DFT results

At the PBEsol level, an Ag interstitial in diamond cubic Si [#227] (charge +1) shows an isotropic on-site force constant of Ag of 5.5 eV/Å². At the r2SCAN level, Ag at the Al position in alpha-Al2O3 [#167] (charge -2, Ag relaxed off the site) shows an on-site force constant of Ag along the softest direction of 5.5 eV/Å², an Ag self-force constant in the principal direction of intermediate stiffness of 19.1 eV/Å² and a maximum principal value of the onsite force-constant tensor Φ_ii of the silver atom of 19.1 eV/Å².